Computed values

At the r²SCAN+rVV10 level, Ge4STeSe2 in Pm (remark: doubtful: the cell and its end members may not have kept one structure) shows a mixing enthalpy with respect to Pm Ge₄SSe₃ and Pm Ge₄STe₃ of 10.44 meV/atom.